1. SrPtF6 (R-3): DFT (r2SCAN) G 7.6 GPa, elastic modulus (E) 19.9 GPa, Poisson's ratio 0.31, crystal density 5.24 g/cm³, bulk modulus (K) 16.1 GPa, elastic anisotropy (universal index) 23